Calculated properties

DFT-PBEsol run on monoclinic Ge₃CSi₆ in Cm, #8 (remark: doubtful: the cell and its end members may not have kept one structure) finished: alloy formation enthalpy from the Cm parent compounds Ge₂Si₃ and C₂Si₃ = 44.86 meV atom⁻¹